Calculated properties

We ran r2SCAN ΔSCF on r2SCAN+rVV10 geometries on a surface Hf atom (bonded to 6 O, and to O of the adsorbate; 1.8 Å below the adsorbate-free surface's top heavy atom) beside intact adsorbed H2O on hydroxylated monoclinic HfO2 (-111) facet with 2.3 terminal OH and 2.3 μ-OH groups per nm² (adsorbed at an areal density of 0.76/nm²) (remark: its lab check passed, but had no case like this; its calibration, in a metal, may not carry over; less sure for a transition metal in a compound) and found that its Hf 4f7/2 core-electron binding energy (CEBE) from the adsorbate-free substrate's vacuum level on a scale anchored to one measured line is 21.48 eV.